## [Ni(C₆H₄N₃)(H₂O)₅]+ (solvent: water), octahedral, triplet, ligand bound by 1 ring N; ligand, in any protonation state: benzotriazole
B3LYP-D4/C-PCM with 12 explicit outer waters results
⟨r(Ni–N_ring)⟩: 2.053 Å
mean Ni–O(aqua) distance: 2.122 Å
no. of H-bonds donated to outer H₂O: 10
number of hydrogen bonds donated to the solute by outer-shell water molecules: 6